Computed values

Compound  Symmetry  System  Theory  Remark  Result
sapphire (aluminum(III) oxide)  -  pair made of Ge substituting for Al and Si substituting for Al, charge +1, spin 1/2, about C1 symmetry, nucleus: O with 3 Al at 1.85 to 1.98 Å and 1 Ge at 1.95 Å, 1.95 Å from the atom with the most spin  hybrid DFT (HSE06)  this charge is never the stable one  ¹⁷O isotropic hyperfine coupling constant -150 MHz; electron–nuclear dipolar coupling constant T for ¹⁷O (A∥ = A_iso + 2T) -21.2 MHz; e²qQ/h for ¹⁷O 2.78 MHz; EFG asymmetry parameter η 0.71; Voronoi spin population of the atom 0.127 electrons; s-orbital spin population in the atom's PAW sphere 0.017 electrons
HfO2 (hafnium(IV) oxide)  Pca2_1  pair made of Al substituting for Hf and Si substituting for Hf, charge 0, spin 1/2, about C1 symmetry, nucleus: O with 1 Si at 1.67 Å and 2 Hf at 2.22 to 2.33 Å, 2.67 Å from the atom with the most spin  hybrid DFT (HSE06)  a lower, rearranged state exists; the electron may be partly the host's own  ¹⁷O isotropic hyperfine coupling constant -2.33 MHz; electron–nuclear dipolar coupling constant T for ¹⁷O (A∥ = A_iso + 2T) -3.40 MHz; Voronoi spin population of the atom 0.016 electrons; PAW-sphere p spin population of the atom 0.015 electrons